DFT results

[DFT-PBEsol] OH-terminated amorphous SiO2 (4.1 OH nm⁻²), band of the O-H stretch of hydrogen-bonded OH bonded to Si (one mode per cell) at the reacting site after the step O-H* + O-MoOCl3* → (O)2MoOCl2* + HCl (earlier: MoOCl4 binds at O-H and loses Cl as HCl), cell covering 1.5 square nanometres (remark: not checked against measurements; one small patch, and a learned potential made the glass; another conformer than in r2SCAN+rVV10; the product may have lower forms; rough, from few k-points): infrared intensity (per cell, summed over both in-plane directions) = 2800 km/mol